[r2SCAN + spin-orbit coupling] LaAgSb2 (P4/nmm, #129), conduction electrons (remark: The undoped crystal's own electrons and holes change the coefficient by 10 μV/K or more up to 10²¹ per cm³ at 300 K, up to 10²¹ at 600 K and up to 10²¹ at 900 K, and the second set's often at heavier doping and lower temperature too. Those values, of which some even have their sign reversed, hang on the overlap, and on giving electrons and holes the same relaxation time. r2SCAN can close a real gap): thermopower at 300 K for a doping level of 1e+18 cm⁻³ = -18 μV K⁻¹, thermopower at 300 K for a doping level of 1e+19 cm⁻³ = -18 μV K⁻¹, thermopower at 300 K for a doping level of 1e+20 cm⁻³ = -15 μV K⁻¹, thermopower at 300 K for a doping level of 1e+21 cm⁻³ = 1 μV K⁻¹
[HSE06 + spin-orbit coupling] ZnH2C4O4 (C2/c), holes: thermopower at 300 K for a doping level of 1e+21 cm⁻³ = 148 μV K⁻¹
[r2SCAN + spin-orbit coupling] In6S7 (P21/m), holes (remark: The undoped crystal's own electrons and holes change the coefficient by 10 μV/K or more up to 10¹⁸ per cm³ at 600 K and up to 10¹⁹ at 900 K, and the second set's often at heavier doping and lower temperature too. Those values, of which some even have their sign reversed, hang on the gap, and on giving electrons and holes the same relaxation time. r2SCAN usually makes a gap too narrow. HSE06 gives these bands a gap of 0.81 eV): thermopower at 300 K for a doping level of 1e+21 cm⁻³ = 17 μV K⁻¹
[HSE06 + spin-orbit coupling] Bi3ScS6 (P2_1/m, #11), conduction electrons: thermopower at 300 K for a doping level of 1e+21 cm⁻³ = -12 μV K⁻¹